First-principles data

| Compound | Symmetry | Theory | Computed bandgap energy [eV] |
|---|---|---|---|
| Rb₂Pu₃S₆ | C2/m, #12 | HSE06 | 0.87 |
| K₄ThPu₃S₈ | R-3m, #166 | HSE06 | 0.13 |